4H-SiC, B(Si)-B(Si), lowest-energy structure taken separately for each charge by HSE06 (remark: not checked against measurements) → relaxation volume (charge -1, Fermi level at the valence band top) -10.2 Å³, relaxation volume (charge -1, Fermi level at the conduction band bottom) -10.6 Å³, slope of the formation energy with tensile biaxial strain in the (001) plane (charge -1, Fermi level at the valence band top) 282 meV/%, slope of the formation energy with tensile strain under uniaxial stress along [100] (charge -1, Fermi level at the valence band top, minimum over orientations) 85 meV/%, slope of the formation energy with tensile strain under uniaxial stress along [100] (charge -1, Fermi level at the valence band top, maximum over orientations) 150 meV/%